[PBEsol ΔSCF on r2SCAN+rVV10 geometries] pristine iridium (111) substrate, Se atom (bonded to 2 H, and to Ir of the surface) of intact adsorbed H2Se, areal coverage of 0.98 per square nanometer (remark: not checked against measurements; at best metastable, as a reacted form is lower): E_B(Se 3d5/2) + Φ(adsorbate-free surface) − E_B(Se 3d5/2 of Se bonded to 2 H in gas-phase H2Se) = -0.72 eV